crystal & system & theory & remark & 2D density of Nb(film)···Sr(electrode) close contacts [per nm²] & shortest Nb(film)–Sr(electrode) distance [Å] & average length of interfacial contacts between Nb atoms of the film and Sr atoms of the electrode [Å] & 2D density of K(film)···Sr(electrode) close contacts [per nm²] & shortest K(film)–Sr(electrode) distance [Å] & average length of interfacial contacts between K atoms of the film and Sr atoms of the electrode [Å] \\
\hline
a shorted capacitor of tetragonal (P4mm) KNbO3 (001) between SrO-ended SrMoO3(001) electrodes & 17 cation planes thick, ending in NbO2, cubic perovskite SrMoO3 strained to fit the film, abrupt single-domain model, at the interface that the polarization points away from & r2SCAN+rVV10 & not checked against measurements & 25.4 & 3.47 & 3.47 & 6.3 & 4.04 & 4.04 \\